First-principles data

SnCd<sub>4</sub>Se<sub>4</sub>Te [R3m], biaxially strained by +0.8% in the (0001) plane; DFT-PBEsol; volume: 24.1 Å³ per atom